Simulation summary

In₂Ga₄TeS₃Se₂ (space group Cm, No. 8); HSE06+D3(BJ); theoretical energy band gap: 1.9 eV
Pd₅Se₄ (palladium selenide) (space group P2₁/c, No. 14), (100) surface, 12.9 Å film; DFT (PBEsol); DOS near E_F (about ±0.2 eV): 0.531 states/eV per atom
Ti₆CN₂O₃ (space group C2/m, No. 12); DFT (PBEsol); elastic Debye temperature θ_D: 800.3 K
Cu-Sn-Bi compound Cu₃Sn₂Bi (space group P6₃/mmc, No. 194), (101̄0) surface, 10.9 Å film; r²SCAN+SOC (remark: doubtful: it includes the strain energy of another functional's geometry); surface energy per unit area: 0.6 J/m2
Bi₃Sb₃Se₄S₂Te₃ (space group P1, No. 1); r²SCAN-L (remark: doubtful: it includes the strain energy of another functional's geometry); ΔE_f: -0.3 eV/atom
Al3P2As (space group Pm), neutral Li interstitial, 48-atom cell, from the pure elements; r2SCAN meta-GGA (remark: doubtful: the k-mesh, or the interpolation on it, may be too coarse); E_form: 0.4 eV
ordered CdS₀.₆Te₀.₄ (space group Cm, No. 8), N incorporated on the S sublattice (site 3 of 3), 1 in 9; r2SCAN meta-GGA; substitution energy E_sub: 3.8 eV
CsKAgSb (cesium potassium silver antimonide) (space group P2₁/m, No. 11), Ge incorporated on the Sb sublattice, 1 in 8; HSE06 hybrid DFT; theoretical largest spacing between adjacent energy levels near the Fermi level: 0.949 eV; theoretical occupied-unoccupied gap: 0.949 eV; net μ_spin per cell: 1 μB; highest spin magnetic moment among all atomic sites: 0.266 μB